r2SCAN+rVV10 predicts that the etch step (*Ge)(*Si)GeCl2 + HCl(g) → (*Ge)GeCl3 + *SiH (HCl breaking the Ge-Si back bond; once the site has reacted with 1 HCl) on Cl-terminated Si0.5Ge0.5(100)-(2×1) with one Cl per dimer atom (the Ge whose 2.41 Å bond is severed, initially bonded to Cl (2.17, 2.18 Å), Si (2.41 Å) and Ge (2.45 Å), simulation cell of 1.22 nm²) (remark: includes the strain of a crowded layer; one random arrangement of the alloy) has a Ge-Cl distance at the transition state (a bond that the reaction forms) of 2.49 Å, a Si-H distance at the transition state (a bond that the reaction forms) of 1.85 Å, a Cl-H distance at the transition state (a bond that the reaction breaks) of 1.47 Å, a Ge-Si distance at the transition state (a bond that the reaction breaks) of 3.11 Å and a lower bound on the transition state's imaginary frequency of 670 cm-1.